## α-cristobalite SiO2(101) with 4.9 single silanols per nm², reaction La-O-H* + AlMe3 → La-O-AlMe2* + CH4 (next cycle's ligand exchange; following O-H* + LaCp3 → O-La(C5H5)2* + CpH and then O-La(C5H5)2* + H2O → O-La(C5H5)(OH)* + CpH and then O-La(C5H5)(OH)* + H2O → O-La(OH)2* + CpH; the grafted La is bonded to two O and two OH of the surface), 1.63 nm² cell
transition-state theory on rev-vdW-DF2//r2SCAN+rVV10 results
remark: r2SCAN+rVV10 missed its lab check on barriers; the starting surface has a lower form
base-10 logarithm of the forward reaction rate constant (s⁻¹) from the adsorbed complex at 100 °C: 0.8
base-10 logarithm of the forward reaction rate constant (s⁻¹) from the adsorbed complex at 200 °C: 3.5
base-10 logarithm of the forward reaction rate constant (s⁻¹) from the adsorbed complex at 300 °C: 5.3
base-10 logarithm of the forward reaction rate constant (s⁻¹) from the adsorbed complex at 400 °C: 6.6

## β-Si3N4(0001) with 6.0 NH2 and 6.0 NH per nm², reaction N-AlEt2* + NH3 + NH3 → N-AlEt(NH2)* + C2H6 + NH3 (co-reactant's ligand exchange; following N-H* + AlEt3 → N-AlEt2* + C2H6; the grafted Al is bonded to one N and two NH2 of the surface), 1.50 nm² cell
transition-state theory on rev-vdW-DF2//r2SCAN+rVV10 results
remark: r2SCAN+rVV10 missed its lab check on barriers; other bonds change too
base-10 logarithm of the forward reaction rate constant (s⁻¹) from the adsorbed complex at 100 °C: -2.6
base-10 logarithm of the forward reaction rate constant (s⁻¹) from the adsorbed complex at 200 °C: 0.5
base-10 logarithm of the forward reaction rate constant (s⁻¹) from the adsorbed complex at 300 °C: 2.6
base-10 logarithm of the forward reaction rate constant (s⁻¹) from the adsorbed complex at 400 °C: 4.0

## Si0.5Ge0.5(100)-(2×1) with one Cl per dimer atom, etch step (*Ge)(*Si)GeCl2 + Cl(g) → (*Si)GeCl3 + *Ge• (Cl• breaking the Ge-Ge back bond; once the site has reacted with 1 Cl2), at a site where one Ge atom starts bonded to Cl at 2.18, Cl at 2.27, Si at 2.44, Ge at 2.53 Å, 1.22 nm² cell
transition-state theory on HSE06-D3(BJ)//r2SCAN+rVV10 results
remark: this method missed its lab check on barriers; includes the strain of a crowded layer; one random arrangement of the alloy; semilocal DFT tends to lower or remove radicals' barriers; the saddle may be that of another motion
log10 of the surface reaction rate constant in s⁻¹ at 25 °C, from the adsorbed state: 9.3
log10 of the surface reaction rate constant in s⁻¹ at 250 °C, from the adsorbed state: 10.5
log10 of the surface reaction rate constant in s⁻¹ at 600 °C, from the adsorbed state: 11.1

## H-covered Si(001)-2×1, reaction Si(SiH3)4(g) + H* → Si(SiH3)3* + SiH4(g) (exchange with a surface group; the two bonds swap partners) at a surface Si atom, 2.36 nm² cell
transition-state theory on HSE06-D3(BJ)//r2SCAN+rVV10 with a ωB97M-V cluster correction results
remark: not checked against measurements
base-10 logarithm of the forward reaction rate constant (s⁻¹) from the adsorbed complex at 400 °C: -8.6
base-10 logarithm of the forward reaction rate constant (s⁻¹) from the adsorbed complex at 600 °C: -3.8
base-10 logarithm of the forward reaction rate constant (s⁻¹) from the adsorbed complex at 800 °C: -0.8
base-10 logarithm of the forward reaction rate constant (s⁻¹) from the adsorbed complex at 1000 °C: 1.2